Within transition-state theory with Eckart tunneling on r2SCAN-D4//ωB97X-D3(BJ), NbCl₅ + Al(C₂H₅)₃ → Nb(C₂H₅)Cl₄ + Al(C₂H₅)₂Cl (gas-phase ligand exchange) (remark: not checked against measurements; in ωB97M-V at 300 °C it's limited by collisions, so only an upper bound; overstated, as the saddle lies below the reactants) is found to have a log10 of the rate constant in cm³ molecule⁻¹ s⁻¹ (100 °C, high-pressure limit) of -9.6, a log10 of the rate constant in cm³ molecule⁻¹ s⁻¹ (200 °C, high-pressure limit) of -9.8, a log10 of the rate constant in cm³ molecule⁻¹ s⁻¹ (300 °C, high-pressure limit) of -10.5 and a log10 of the rate constant in cm³ molecule⁻¹ s⁻¹ (400 °C, high-pressure limit) of -11.2.
the gas-phase EI fragmentation MoFCl₅ + e⁻ → [MoFCl₄]⁺ + Cl + 2e⁻ was studied in PBE0-D3(BJ)//ωB97X-D3(BJ) (remark: not checked against measurements), where its thermochemical threshold energy at 0 K equals 10.63 eV.
Within r2SCAN+rVV10, the ligand transfer O* + TiF4 → O-TiF3* + F*, which hands F to a top Mo atom (originally bonded to 6 O) on clean α-MoO₃(010) surface (periodic surface cell, 1.29 nm² in area) (remark: not checked against measurements; a lower path may exist; the slab may be too thin) is found to have an activation barrier (from the adsorbed state) of 0.93 eV, a transition-state energy (relative to the separated reactants) of 0.39 eV, a reverse barrier of 0.09 eV and an overall barrier (largest rise from any state to a later one) of 0.93 eV.
Within harmonic transition-state theory on RPBE//rev-vdW-DF2, the reaction COOH* → CO* + OH* on Al-terminated RuAl(100) is found to have a log10 of the forward rate constant in s⁻¹ (200 °C) of 4.2, a log10 of the forward rate constant in s⁻¹ (300 °C) of 5.7, a log10 of the forward rate constant in s⁻¹ (400 °C) of 6.7 and a log10 of the backward rate constant in s⁻¹ (300 °C, per site at unit coverages) of 0.7.
Within DFT-r2SCAN, layered hexagonal phase of GaN with a boron cation fraction of 8.33%, constrained to stay flat (epitaxially strained to the (0001) plane of the wurtzite phase at -3% biaxial strain, single Ga₄₄B₄N₄₈ SQS) (remark: not checked against measurements) is found to have a lattice constant a of 3.038 Å and a lattice constant c of 6.090 Å.
a free-standing (101) slab of polar orthorhombic (Pca21) HfO₂ with 8 cation layers (P ∥ c, F⁻(ads) on the P+ face and H⁺(ads) on the P− face, 1 of each per 36 Å² cell) was studied in one-shot HSE06 on r2SCAN+rVV10 orbitals and geometries (remark: not checked against measurements; sensitive to the arrangement of H; the k-mesh can miss a band edge), where its electron affinity (from the bulk band edge, polarization's positive face) equals 1.65 eV and its electron affinity (from the bulk band edge, polarization's negative face) equals 0.76 eV.
Within DFT-r2SCAN, an O atom (bonded to 1 Ga and 3 Zn; 3.25 Å from the defect) at interstitial H (charge +1; as a hydroxyl; nearest metals Ga at 2.4 Å, Zn at 2.5 Å, Zn at 2.6 Å, Ga at 2.8 Å and Zn at 3.1 Å) in amorphous Ga-Zn mixed oxide with a molar Ga-to-Zn ratio of 1:2 (remark: such values missed their lab check; a learned potential made the glass) is found to have a quadrupole coupling C_Q of ¹⁷O of 2.43 MHz and a field-gradient asymmetry η of 0.86.
Within HSE06 (partly with r2SCAN force constants) + T-matrix and Boltzmann transport, Si at the P position (Si(P)) in zinc blende aluminum monophosphide (1×10²⁰ cm⁻³ of defects in the -1 charge state, neglecting phonon-carrier scattering) (remark: the same calculation in r2SCAN missed its lab check on dopants that give free carriers; the change in the bonds probably reaches beyond the atoms calculated) is found to have a lattice thermal conductivity at 300 K (with only the defect's mass change) of 105 W/(m K).
wurtzite AlN containing 4.17 at.% yttrium relative to total cations (unstressed, one Al₄₆Y₂N₄₈ SQS, +P to −P along the lowest unconstrained path located, 48 f.u. switched) was studied in DFT (LDA) (remark: not checked against measurements), where its switching barrier equals 85.2 meV per formula unit.
the reaction CCCCC* → CCC* + C2* on Mo(110) was studied in r2SCAN+rVV10//rev-vdW-DF2 (remark: not checked against measurements), where its reaction energy (each species adsorbed separately) equals -0.92 eV.
Within DFT-HSE06, iron atom replacing tungsten in a free-standing 2H-WSe₂ monolayer (remark: a charge is only barely stable; such values missed their lab check) is found to have a transition level above valence band (+1/0) of 0.02 eV, a transition level below conduction band (+1/0) of 2.06 eV and a transition level relative to the vacuum level (+1/0) of -5.45 eV.
titanium(IV) fluoride (Pnma) was studied in optB88-vdW//rev-vdW-DF2 (remark: not checked against measurements; has imaginary modes), where its harmonic enthalpy of formation at 298 K (from solid Ti and F2 gas at 1 bar) equals -3.504 eV/atom.
[Ni(C₆H₁₂NO₄)(H₂O)₂]⁺ dissolved in water (octahedral, triplet, ligand bound by 2 alcohol OH, 1 amine N and 1 carboxyl O, protonated at coordinated alcohol O ×2; ligand, in any protonation state: bicinate) was studied in ωB97M-V/SMD//B3LYP-D4 with 12 explicit outer waters, where its total intrinsic atomic orbital charge on the outer waters equals 0.21 e.
Within r2SCAN+rVV10, an inhibitor layer of HCOOH (bound by HCOOH → CHO2* + ½ H2) on bare Ru(0001) (1.57 nm² cell, 0.6 molecules per nm²) is found to have a mean length of the O-Ru bonds to the surface of 2.10 Å, a mean Bader charge of a molecule's largest adsorbed fragment of -0.61 e and a change in the cell's dipole moment from the uninhibited surface (positive if its positive end points outward) of 0.19 e Å.
gaseous Bi(SiMe3)Cl2 was studied in PBE0-D3(BJ), where its Bi-Si distance (centre to ligand) equals 2.694 Å, its Bi-Cl distance (centre to ligand) equals 2.458 Å, its intrinsic atomic orbital charge on the central Bi equals 0.70 e and its Bader charge on the central Bi equals 0.90 e.
Within r2SCAN + Boltzmann transport with electron-phonon scattering, cubic ReO3 (Pm-3m) (remark: this method missed its lab check) is found to have a phonon-limited resistivity at 295 K of 5.64 μΩ cm and an electron mean free path at 295 K, as ρλ over the phonon-limited resistivity of 22.9 nm.